Q: What does r²SCAN+rVV10 give for fcc Cu(100)/orthorhombic ScAlN2(010) [wurtzite (10-10)]?
A: The minimum atom–atom distance between film and substrate is 2.00 Å and the interfacial dipole shift is 2.08 eV.